Calculated properties

thallium tantalum fluoride TlTaF6 (space group Fm-3m), Zr_Ta, 1 out of 4 | DSH | maximum local spin moment 0.436 μB
yttrium scandium indium nitride YSc2InN4 (space group P2/m) | r2SCAN meta-GGA | electron effective mass m* 0.33 m0
barium copper chromium telluride BaCuCrTe3 (space group P21/m), (010) facet, 4.2 Å thick | r²SCAN+rVV10 (remark: doubtful: it includes the strain energy of another functional's geometry) | surface energy γ 0.46 J m-2
barium hafnium manganese oxide Ba3Hf2MnO9 (space group P-3m1), V_O^× (next to 1 Hf and 1 Mn), 30-atom simulation cell, with respect to the elemental phases | r2SCAN meta-GGA | defect formation energy 4.43 eV
Bi3SbSe3Te3 (space group Cm), F_i^×, 30-site supercell | HSE06+D3(BJ) | calculated maximum bandgap in the neighbourhood of the Fermi energy 0.561 eV | calculated electronic gap between occupied and empty levels 0.000 eV
Fe3PtPdNi11 (space group Pmm2), Co substituting for Fe (site 1 of 3), 1 in 6 | r2SCAN meta-GGA | density of states within about 0.4 eV of the Fermi energy 0.817 states/eV per atom | spin polarization ratio near the Fermi energy -66.23 % | total spin magnetic moment of the cell 35.37 μB | maximum local spin moment 3.264 μB
MnBiO4 (space group I41/amd), (110) surface, 7.7 Å film | HLE16 | maximum local spin moment 3.175 μB
VNCl4 (space group P-1), Cl_N^×, 36-site supercell | vdW-DF2 | total spin magnetic moment of the cell 2 μB | maximum local spin moment 1.778 μB
GaAlTeSe (space group P3m1), Li_i^×, 48-site supercell | r²SCAN+D3(BJ) | maximum host-atom displacement 0.120 angstrom
antimony sulfide (space group P21/c) | HSE06+D3(BJ) | calculated maximum bandgap in the neighbourhood of the Fermi energy 2.292 eV | calculated electronic gap between occupied and empty levels 2.292 eV [measured: Sb2S3 (antimonite, Pnma): band gap = 1.7 eV]
Mo4MnB2Si (space group Fmmm), B_i^×, 32-site supercell | DFT (PBEsol) (remark: not the ground state) | density of states within about 0.4 eV of the Fermi energy 0.613 states/eV per atom | spin polarization ratio near the Fermi energy 9.43 % | total spin magnetic moment of the cell 7.774 μB | maximum local spin moment 1.823 μB
Mg-Pd-Al compound Mg4PdAl (space group I422), (100) facet, 16.8 Å thick | r2SCAN meta-GGA | work function Φ 3.55 eV